Within detailed balance with unit sticking on optB88-vdW//rev-vdW-DF2, NHNH* on Cu(111) (remark: the same calculation in rev-vdW-DF2 missed its lab check on binding energies) is found to have a log10 of the desorption rate constant in s⁻¹ (200 °C) of 7.7, a log10 of the desorption rate constant in s⁻¹ (300 °C) of 9.2 and a log10 of the desorption rate constant in s⁻¹ (400 °C) of 10.2. BF3* on Rh(111) was studied in detailed balance with unit sticking on rev-vdW-DF2 (remark: this method missed its lab check on binding energies), where its log10 of the desorption rate constant in s⁻¹ (200 °C) equals 12.8, its log10 of the desorption rate constant in s⁻¹ (300 °C) equals 13.0 and its log10 of the desorption rate constant in s⁻¹ (400 °C) equals 13.1. H2 on the Si/Ti-terminated C54 TiSi2(131) surface (a < b < c setting) was studied in detailed balance with unit sticking on optB88-vdW//rev-vdW-DF2 (remark: the same calculation in rev-vdW-DF2 missed its lab check on binding energies), where its log10 of the desorption rate constant in s⁻¹ (200 °C) equals 10.4, its log10 of the desorption rate constant in s⁻¹ (300 °C) equals 11.0 and its log10 of the desorption rate constant in s⁻¹ (400 °C) equals 11.3. CH3CH2CH3* on Mo(110) was studied in detailed balance with unit sticking on r2SCAN+rVV10//rev-vdW-DF2 (remark: the same calculation in rev-vdW-DF2 missed its lab check on binding energies), where its log10 of the desorption rate constant in s⁻¹ (200 °C) equals 10.5, its log10 of the desorption rate constant in s⁻¹ (300 °C) equals 11.2 and its log10 of the desorption rate constant in s⁻¹ (400 °C) equals 11.7. CHCOH* on Ni(111) was studied in detailed balance with unit sticking on RPBE//rev-vdW-DF2 (remark: the same calculation in rev-vdW-DF2 missed its lab check on binding energies), where its log10 of the desorption rate constant in s⁻¹ (200 °C) equals -6.3, its log10 of the desorption rate constant in s⁻¹ (300 °C) equals -2.1 and its log10 of the desorption rate constant in s⁻¹ (400 °C) equals 0.8. Within detailed balance with unit sticking on rev-vdW-DF2, CH3CH(CH3)CHC(CH3)CH3* on Ru(0001) (remark: this method missed its lab check on binding energies) is found to have a log10 of the desorption rate constant in s⁻¹ (200 °C) of 4.4, a log10 of the desorption rate constant in s⁻¹ (300 °C) of 6.9 and a log10 of the desorption rate constant in s⁻¹ (400 °C) of 8.7. Within detailed balance with unit sticking on rev-vdW-DF2, CH3NCH2 adsorbed on the Si-terminated CoSi2(111) surface (remark: this method missed its lab check on binding energies) is found to have a log10 of the desorption rate constant in s⁻¹ (200 °C) of 3.1, a log10 of the desorption rate constant in s⁻¹ (300 °C) of 5.7 and a log10 of the desorption rate constant in s⁻¹ (400 °C) of 7.6. Within detailed balance with unit sticking on RPBE//rev-vdW-DF2, MoOBr on tetragonal MoSi2(112) with Si termination (remark: the same calculation in rev-vdW-DF2 missed its lab check on binding energies) is found to have a log10 of the desorption rate constant in s⁻¹ (200 °C) of -29.4, a log10 of the desorption rate constant in s⁻¹ (300 °C) of -21.0 and a log10 of the desorption rate constant in s⁻¹ (400 °C) of -15.2.